formula; symmetry; theory; result
Ti2O3(OH)2·2H2O; C2/m; the Bethe-Salpeter equation (on r²SCAN's bands); "lowest singlet exciton binding energy from the Bethe–Salpeter equation 1.336 eV; energy of the first bright exciton relative to the lowest singlet exciton 93 meV; splitting between the lowest singlet and the first non-dark singlet 93 meV; first bright exciton's total oscillator strength 1.63 per nm³; lowest bright exciton oscillator strength for optimally polarised light 4.9 per nm³; energy of the lowest singlet exciton relative to the lowest triplet 248.4 meV"
Bi1 F1 O2 Pb1; P222_1; PBEsol; total magnetic moment per atom 0.00 μB/atom
Pb2 Tc1 Zr6; P-62m; r2SCAN; average volume per atom 22.5 Å^3/atom
Al1 Br3 La3; Pm-3m; r2SCAN; "lowest principal value of ρ_e-ph at room temperature from the r2SCAN functional 31.73 μΩ cm; ratio of the largest to the smallest principal resistivity calculated with r2SCAN 1; ρ_ph(77 K) from Ziman's formula with r2SCAN 5.44 μΩ cm; r2SCAN phonon-limited TCR at room temperature 0.36 % per K; r2SCAN Drude scattering time τ at room temperature 27.5 fs; plasma energy ħω_p (r2SCAN) 2.37 eV"
Nb5 Se16 Sn6; C2; r²SCAN+rVV10; total magnetic moment per atom 0.00 μB/atom
Al1 Cs2 H5; P4/mmm; r2SCAN; total magnetic moment per atom 0.00 μB/atom
YAlO3; P63cm; r2SCAN; calculated direct gap E_g^dir 4.70 eV
orthorhombic BaNi2P4; -; r2SCAN; calculated band gap E_g 0.00 eV
Cs2KGaF6; Fm-3m; r2SCAN; "ion-clamped dielectric constant 2.22; lowest optical phonon frequency at Γ 69 cm^-1; highest optical phonon frequency for q → 0 including the nonanalytic term 523 cm^-1"
C3 K1 Sb1 Sn1; P-3m1; phonons alone in r²SCAN, at 300 K; electronic mean free path ℓ at room temperature calculated with r²SCAN 32.5 nm
Mg7H12F2; Cm; r2SCAN; "mass per unit volume 1.14 g/cc; decomposition energy (negative if stable) 60 meV per atom; atomisation energy per atom 2.70 eV/atom"
β1-V2H; -; r2SCAN; total magnetic moment per atom 0.00 μB/atom
In3 La1 Zn1; I4mm; PBEsol, harmonic; "lowest Γ-point optical phonon frequency (PBEsol, negative if imaginary) 22 cm^-1; highest Γ-point phonon frequency without LO-TO splitting (PBEsol) 223 cm^-1; PBEsol-calculated frequency of the lowest-lying cell-doubling phonon (negative for an unstable mode) 30 cm^-1; most negative phonon frequency (PBEsol, 0 if no imaginary modes) 0 cm^-1; maximum lattice vibrational frequency at the PBEsol level 228 cm^-1; centroid of the PBEsol phonon density of states 106 cm^-1"
Cl1 O28 Re7 Sr4; P1; Slack's formula on r²SCAN's elastic constants; κ_L (Slack, 300 K) 0.2 W/(m K)
KCaI3; R3c; r²SCAN+rVV10; calculated direct gap E_g^dir 4.59 eV
Ga3As2SCl; R3m; vdW-DF3-opt2; "mass per unit volume 4.29 g/cc; electronic density of states at the Fermi level N(E_F) 0.027 per eV per atom"
H1 Li1 Pd1; P4/mmm; PBEsol; average volume per atom 9.9 Å^3/atom
Na1 Pd3 Si2; Imma; PBEsol; total magnetic moment per atom 0.00 μB/atom
Li2 O6 Ti1 W1; R3; r2SCAN; calculated band gap E_g 3.42 eV
Cl6 Cs2 Si1; Fm-3m; r²SCAN+rVV10; average volume per atom 28.5 Å^3/atom
C2 Ga1 N3; Cmcm; optB86b-vdW; mass per unit volume 2.50 g/cc
Ca3 Ge2 Mg3 S8; R3m; r2SCAN; electron effective mass 0.36 m₀
F1 I1 O1 Pb2; Cmme; r2SCAN; "largest principal effective mass of holes 2.354 m₀; energy separation to the next band at the valence band maximum 0.41 eV; heavier-carrier mean m* 1.52 m₀; ratio of the larger to the smaller of the average electron and hole effective masses 4.64"
Cs2 F5 Lu1; Amm2; PBE0; "calculated direct gap E_g^dir 9.02 eV; mass per unit volume 5.43 g/cc"